Compound & Space group & System & Theory & Remark & Result \\
\hline
CaNi2P2 & I4/mmm & +3.6% uniaxial strain along [001] & MACE-MPA-0 (machine-learned potential) & - & elastic strain energy 6.913 meV/atom; axial stress under uniaxial loading (tensile positive) 3.911 GPa \\
monoclinic GaIn$_3$O$_6$ & Cm & +1.6% biaxial strain parallel to (001) & PET-OMAD-S (machine-learned potential) & - & elastic strain energy 2.682 meV/atom; mean in-plane normal stress in the tension-positive convention 1.950 GPa \\
wurtzite SiC & - & applied [0001]–[1$\bar{1}$00] shear of +3.38% & SCAN & - & elastic strain energy 6.100 meV/atom; shear stress 5.575 GPa \\
orthorhombic GeSi$_2$O$_6$ & C222 & -2.25% [001] uniaxial strain & rigid-ion Morse (force field) & - & elastic strain energy 1.996 meV/atom; axial stress under uniaxial loading (tensile positive) -1.841 GPa \\
NaBiS2 & R-3m & -1% biaxial strain in the (0001) plane & PBE+D3(BJ) & - & elastic strain energy 1.506 meV/atom; mean in-plane normal stress in the tension-positive convention -0.998 GPa \\
tetragonal InGaN$_2$ & P$\bar{4}$m2 & +1% biaxial strain parallel to (001) & GFN1-xTB (tight binding) & - & elastic strain energy 1.053 meV/atom; mean in-plane normal stress in the tension-positive convention 1.116 GPa \\
hexagonal ScTe & P6$_3$/mmc & +3% [11$\bar{2}$0] uniaxial strain & PET-OMAD-S (machine-learned potential) & - & elastic strain energy 3.466 meV/atom; axial stress under uniaxial loading (tensile positive) 1.551 GPa \\
rhombohedral Hf$_2$TiSe$_6$ & R$\bar{3}$ & -1.2% [11$\bar{2}$0] uniaxial strain & PBE+D3(BJ) & - & elastic strain energy 1.192 meV/atom; axial stress under uniaxial loading (tensile positive) -1.259 GPa \\
HfZrGe2O8 & P2 & +0.5% biaxial strain in the (100) plane & GGA-PBE & - & elastic strain energy 0.376 meV/atom; mean in-plane normal stress in the tension-positive convention 0.919 GPa \\
orthorhombic Ba$_3$HfTi$_2$O$_9$ & Pmm2 & +0.8% [010] uniaxial strain & GGA-PBE & - & elastic strain energy 0.557 meV/atom; axial stress under uniaxial loading (tensile positive) 1.755 GPa \\
LT-TiPtGe & - & +1% biaxial strain in (111), no Poisson relaxation & DFT-LDA & doubtful: it includes the strain energy of another functional's geometry & elastic strain energy 12.02 meV/atom \\
elpasolite K$_2$NaAlF$_6$ & - & -2.25% biaxial strain parallel to (111) & PET-MAD-S 1.6 (machine-learned potential) & - & elastic strain energy 4.448 meV/atom; mean in-plane normal stress in the tension-positive convention -2.481 GPa \\
trigonal In$_5$BN$_4$P$_2$ & P3m1 & +2% biaxial strain in (0001), no Poisson relaxation & SevenNet-0+D3(BJ) (machine-learned potential) & - & elastic strain energy 7.370 meV/atom; mean in-plane normal stress in the tension-positive convention 3.460 GPa \\
stannite Cu$_2$CdGeSe$_4$ & - & -3.6% biaxial strain parallel to (001) & PBEsol+U & - & elastic strain energy 13.88 meV/atom; mean in-plane normal stress in the tension-positive convention -2.780 GPa \\
rhombohedral LaIr$_3$ & R$\bar{3}$m & -1.6% biaxial strain parallel to (0001) & GGA-PBEsol & - & elastic strain energy 11.73 meV/atom; mean in-plane normal stress in the tension-positive convention -6.658 GPa \\
SnSiGe2 & R3m & +2.4% biaxial strain in the (0001) plane & GFN1-xTB (tight binding) & - & elastic strain energy 10.05 meV/atom; mean in-plane normal stress in the tension-positive convention 2.571 GPa \\
BiNbSe4 & - & sheet, +1.5% uniaxial strain in its plane, at right angles to a shortest lattice vector, other dimensions held & DFT-LDA & - & elastic strain energy 1.525 meV/atom; σ$_{2D}$ (uniaxial, tensile positive) 0.982 N/m \\
rhombohedral MoNa$_{2}$O$_{6}$Ti & R3 & (0001)-plane biaxial strain: +1.5% & PET-OMAD-S (machine-learned potential) & - & elastic strain energy 3.778 meV/atom; mean in-plane normal stress in the tension-positive convention 3.435 GPa \\
Sb4S3Se3 & - & sheet, +2% biaxial strain in its plane & PET-MAD-S 1.6+D3(BJ) (machine-learned potential) & - & elastic strain energy 3.894 meV/atom; average in-plane stress σ$_{2D}$ (+ tensile, − compressive) 0.788 N/m \\
hexagonal TaN & P$\bar{6}$2m & -1.5% biaxial strain parallel to (0001) & PET-OMAD-S (machine-learned potential) & - & elastic strain energy 9.854 meV/atom; mean in-plane normal stress in the tension-positive convention -9.741 GPa \\
ScAlO$_3$ perovskite & - & +1.2% biaxial strain parallel to (001) & PET-MAD-S 1.6 (machine-learned potential) & - & elastic strain energy 3.513 meV/atom; mean in-plane normal stress in the tension-positive convention 4.959 GPa \\
orthorhombic BaMgTe$_2$O$_7$ & Ama2 & -1.5% [100] uniaxial strain & PET-OMat-S (machine-learned potential) & - & elastic strain energy 1.830 meV/atom; axial stress under uniaxial loading (tensile positive) -2.651 GPa \\
BeZn3Te4 & P3m1 & +5.4% shear strain between [1-100] and [0001] & GGA-PBEsol & - & elastic strain energy 5.178 meV/atom; shear stress 1.156 GPa \\
β-Sn & I41/amd & +1% biaxial strain in the (110) plane, other dimensions held & PET-OMat-S (machine-learned potential) & - & elastic strain energy 1.752 meV/atom; mean in-plane normal stress in the tension-positive convention 0.948 GPa \\